- Mo₂N₃ (Cm, #8): MACE-MPA-0 (machine-learned potential) modulus of rigidity (Hill average) 91.44 GPa, Young's modulus (Voigt–Reuss–Hill average) 235.4 GPa, Voigt-Reuss-Hill Poisson ratio ν_VRH 0.287, longitudinal sound speed in the polycrystalline material 6.629 km s⁻¹, v_t (polycrystal) 3.623 km s⁻¹, Debye temperature (elastic) 538.4 K
- CsRbCu2F6 (I422): PET-MAD-S 1.6 (machine-learned potential) modulus of rigidity (Hill average) 21.26 GPa, Young's modulus (Voigt–Reuss–Hill average) 54.11 GPa, highest Γ-point phonon frequency of the simulation cell 520.8 1/cm, ΔE_mix vs. I4/mcm CsCuF₃ and I4/mcm RbCuF₃ 8.370 meV atom⁻¹, Voigt-Reuss-Hill Poisson ratio ν_VRH 0.273, longitudinal sound speed in the polycrystalline material 3.693 km s⁻¹
- Ti4Mn2Rh4Au2AlGa3 (Fmm2): PET-OMat-S (machine-learned potential) modulus of rigidity (Hill average) 58.48 GPa, Young's modulus (Voigt–Reuss–Hill average) 157.6 GPa, highest Γ-point phonon frequency of the simulation cell 343.0 1/cm, ΔE_mix vs. P4̄m2 Ti₂MnRh₂AuGa₂ and P4̄m2 Ti₂MnRh₂AuAl₂ -0.112 meV atom⁻¹, Voigt-Reuss-Hill Poisson ratio ν_VRH 0.347, longitudinal sound speed in the polycrystalline material 5.095 km s⁻¹
- HfTa₄Sb₄ (I4/m, #87): PET-MAD-S 1.6 (machine-learned potential) modulus of rigidity (Hill average) 60.11 GPa, Young's modulus (Voigt–Reuss–Hill average) 154.1 GPa, elastic modulus C11 175.0 GPa, elastic modulus C12 101.4 GPa, elastic modulus C13 80.24 GPa, elastic modulus C33 186.8 GPa
- B₇N₅P₂ (R3m, #160): MACE-MPA-0 (machine-learned potential) modulus of rigidity (Hill average) 172.3 GPa, Young's modulus (Voigt–Reuss–Hill average) 434.2 GPa, elastic modulus C11 495.8 GPa, elastic modulus C12 164.9 GPa, elastic modulus C13 193.8 GPa, elastic modulus C33 645.2 GPa
- AuAsO₄ (I4̄, #82): MACE-MPA-0 (machine-learned potential) modulus of rigidity (Hill average) 28.16 GPa, Young's modulus (Voigt–Reuss–Hill average) 67.18 GPa, elastic modulus C11 132.7 GPa, elastic modulus C12 -31.15 GPa, elastic modulus C13 23.94 GPa, elastic modulus C33 42.56 GPa
- V₇Si (I4/mmm, #139): MACE-MPA-0 (machine-learned potential) modulus of rigidity (Hill average) 50.37 GPa, Young's modulus (Voigt–Reuss–Hill average) 138.6 GPa, elastic modulus C11 261.2 GPa, elastic modulus C12 151.4 GPa, elastic modulus C13 151.8 GPa, elastic modulus C33 238.6 GPa
- Al₂BiSbO₈ (Cmmm, #65): MACE-MPA-0 (machine-learned potential) modulus of rigidity (Hill average) 101.7 GPa, Young's modulus (Voigt–Reuss–Hill average) 258.5 GPa, Voigt-Reuss-Hill Poisson ratio ν_VRH 0.271, longitudinal sound speed in the polycrystalline material 7.125 km s⁻¹, v_t (polycrystal) 3.994 km s⁻¹, Debye temperature (elastic) 592.8 K
- Zr₆Sc₂Si (Immm, #71): MACE-MPA-0 (machine-learned potential) modulus of rigidity (Hill average) 33.14 GPa, Young's modulus (Voigt–Reuss–Hill average) 87.53 GPa, highest Γ-point phonon frequency of the simulation cell 236.3 1/cm, ΔE_mix vs. I4/mmm Sc₈Si and I4/mmm Zr₈Si -1.973 meV atom⁻¹, Voigt-Reuss-Hill Poisson ratio ν_VRH 0.321, longitudinal sound speed in the polycrystalline material 4.710 km s⁻¹
- Au₃Ag₃Al₂ (P6̄2m, #189): EAM (force field) modulus of rigidity (Hill average) 13.98 GPa, Young's modulus (Voigt–Reuss–Hill average) 40.04 GPa, elastic modulus C11 104.4 GPa, elastic modulus C12 96.27 GPa, elastic modulus C13 78.91 GPa, elastic modulus C33 178.1 GPa
- CuNi₅Ag₆Al₄ (Fmm2, #42): EAM (force field) modulus of rigidity (Hill average) 32.47 GPa, Young's modulus (Voigt–Reuss–Hill average) 88.94 GPa, highest Γ-point phonon frequency of the simulation cell 283.2 1/cm, ΔE_mix vs. Pmm2 Cu₃Ag₃Al₂ and Pmm2 Ni₃Ag₃Al₂ 0.900 meV atom⁻¹, Voigt-Reuss-Hill Poisson ratio ν_VRH 0.370, longitudinal sound speed in the polycrystalline material 4.541 km s⁻¹
- LuLi₃Ag₂ (C2/m, #12): PET-OMAD-S (machine-learned potential) modulus of rigidity (Hill average) 17.90 GPa, Young's modulus (Voigt–Reuss–Hill average) 46.85 GPa, highest Γ-point phonon frequency of the simulation cell 342.2 1/cm, Voigt-Reuss-Hill Poisson ratio ν_VRH 0.309, longitudinal sound speed in the polycrystalline material 3.239 km s⁻¹, v_t (polycrystal) 1.703 km s⁻¹
- Ba₂AuP (I4/mmm, #139): PET-OMat-S+D3(BJ) (machine-learned potential) modulus of rigidity (Hill average) 21.81 GPa, Young's modulus (Voigt–Reuss–Hill average) 55.40 GPa, Voigt-Reuss-Hill Poisson ratio ν_VRH 0.270, longitudinal sound speed in the polycrystalline material 3.156 km s⁻¹, v_t (polycrystal) 1.771 km s⁻¹, Debye temperature (elastic) 188.8 K
- Na3TeF (Pm-3m): WC modulus of rigidity (Hill average) 21.36 GPa, Young's modulus (Voigt–Reuss–Hill average) 51.87 GPa, elastic modulus C11 59.69 GPa, elastic modulus C12 15.56 GPa, elastic modulus C44 20.90 GPa, Voigt-Reuss-Hill Poisson ratio ν_VRH 0.214
- WRuCuNi (Pmmm, #47): MACE-MPA-0 (machine-learned potential) modulus of rigidity (Hill average) 97.37 GPa, Young's modulus (Voigt–Reuss–Hill average) 259.3 GPa, ΔE_mix vs. P4/mmm WRuNi₂ and P4/mmm WRuCu₂ 7.376 meV atom⁻¹, Voigt-Reuss-Hill Poisson ratio ν_VRH 0.332, longitudinal sound speed in the polycrystalline material 5.464 km s⁻¹, v_t (polycrystal) 2.743 km s⁻¹
- Ba2IrO3 (Immm): SevenNet-0 (machine-learned potential) modulus of rigidity (Hill average) 32.57 GPa, Young's modulus (Voigt–Reuss–Hill average) 84.71 GPa, Voigt-Reuss-Hill Poisson ratio ν_VRH 0.301, longitudinal sound speed in the polycrystalline material 3.821 km s⁻¹, v_t (polycrystal) 2.040 km s⁻¹, Debye temperature (elastic) 257.9 K
- Mn₂Fe₅Co (P6̄m2, #187): MACE-MPA-0 (machine-learned potential) modulus of rigidity (Hill average) 78.98 GPa, Young's modulus (Voigt–Reuss–Hill average) 204.8 GPa, elastic modulus C11 314.5 GPa, elastic modulus C12 154.0 GPa, elastic modulus C13 63.11 GPa, elastic modulus C33 327.8 GPa
- Ba2GeO2S2 (P21/m): GGA-PBEsol modulus of rigidity (Hill average) 21.94 GPa, Young's modulus (Voigt–Reuss–Hill average) 56.57 GPa, Voigt-Reuss-Hill Poisson ratio ν_VRH 0.289, longitudinal sound speed in the polycrystalline material 3.906 km s⁻¹, v_t (polycrystal) 2.127 km s⁻¹
- Sr2CuSb (I4/mmm): GGA-PBEsol modulus of rigidity (Hill average) 23.62 GPa, Young's modulus (Voigt–Reuss–Hill average) 58.74 GPa, elastic modulus C11 69.05 GPa, elastic modulus C12 26.66 GPa, elastic modulus C13 19.29 GPa, elastic modulus C33 75.14 GPa
- ordered Cs₀.₅K₀.₅O₄Cl (R3̄m, #166): HSE06 hybrid DFT modulus of rigidity (Hill average) 5.30 GPa, Young's modulus (Voigt–Reuss–Hill average) 14.33 GPa, elastic modulus C11 23.42 GPa, elastic modulus C12 11.76 GPa, elastic modulus C13 14.57 GPa, elastic modulus C33 18.10 GPa
- ZrNiSi (I4/mmm): PET-OMat-S (machine-learned potential) modulus of rigidity (Hill average) 93.53 GPa, Young's modulus (Voigt–Reuss–Hill average) 234.2 GPa, elastic modulus C11 240.2 GPa, elastic modulus C12 112.0 GPa, elastic modulus C13 104.9 GPa, elastic modulus C33 295.4 GPa
- GaAlO3 (R3c): GGA-PBEsol modulus of rigidity (Hill average) 122.9 GPa, Young's modulus (Voigt–Reuss–Hill average) 313.0 GPa, elastic modulus C11 426.9 GPa, elastic modulus C12 168.3 GPa, elastic modulus C13 123.1 GPa, elastic modulus C33 392.0 GPa
- Cr3Si-type Ta₃Pt: EAM (force field) modulus of rigidity (Hill average) 51.15 GPa, Young's modulus (Voigt–Reuss–Hill average) 140.0 GPa, elastic modulus C11 301.0 GPa, elastic modulus C12 115.0 GPa, elastic modulus C44 33.49 GPa, highest Γ-point phonon frequency of the simulation cell 213.5 1/cm
- Ti6AlInO2 (Amm2): SevenNet-0 (machine-learned potential) modulus of rigidity (Hill average) 42.96 GPa, Young's modulus (Voigt–Reuss–Hill average) 115.5 GPa, highest Γ-point phonon frequency of the simulation cell 398.5 1/cm, ΔE_mix vs. Cmcm Ti₃InO and Cmcm Ti₃AlO 10.07 meV atom⁻¹, Voigt-Reuss-Hill Poisson ratio ν_VRH 0.344, longitudinal sound speed in the polycrystalline material 5.868 km s⁻¹